Simulation summary

tetragonal Fe₂MnSnN (No. 123) was studied in PET-OMat-S (machine-learned potential), where its elastic stiffness c44 equals 48.11 GPa and its Poisson's ratio (Voigt–Reuss–Hill average) equals 0.218.